{"compound": "TaIr2Ga", "space_group": "P4/mmm", "method": "WC", "calculated electronic band gap [eV]": 0.00}
{"compound": "Cs2Na2HgSb2", "space_group": "R-3m", "system": "in the unit cell of Cs2Na2HgAs2", "method": "DD-PBE0", "calculated electronic band gap [eV]": 1.88}
{"compound": "AgMnInTe3", "space_group": "P1", "system": "+1.5% (100) biaxial strain", "method": "PBEsol+DMFT", "calculated electronic band gap [eV]": 0.65}
{"compound": "MgZnS2", "space_group": "P3m1", "system": "under uniaxial strain of +2% in the [1-100] direction", "method": "HSE06 hybrid DFT", "calculated electronic band gap [eV]": 3.57}